| Formula | Space group | Functional | Result |
|---|---|---|---|
| K4CaU3S12 | Im-3m | r²SCAN+rVV10 | field gradient Vzz (K) 0.118 ×10²¹ V/m²; field gradient's asymmetry (K) 0.00; quadrupole coupling size (K) 0.173 MHz; highest NQR line (K) 0.086 MHz; field gradient Vzz (Ca) 0.00 ×10²¹ V/m² |
| AcAsO$_{3}$ | P2$_{1}$/m, No. 11 | r²SCAN | r2SCAN gap without the coupling 3.49 eV |
| CeN$_{3}$Y$_{2}$ | P$\bar{3}$m1, No. 164 | r²SCAN | field gradient Vzz (Y) 0.35 ×10²¹ V/m²; field gradient's asymmetry (Y) 0.00 |
| Li$_{2}$O$_{6}$PoPt | Pnn2, No. 34 | r²SCAN | electron mass (along c) 0.55 m_e; electron mass (along b) 0.77 m_e; electron mass (along a) 0.89 m_e |